First-principles data

Ba3 Fe1 O7 Sb1 (Cmcm), element: Li | the filling of voids (a learned potential's choice of filling) | lithium atoms accommodated per host formula unit: 1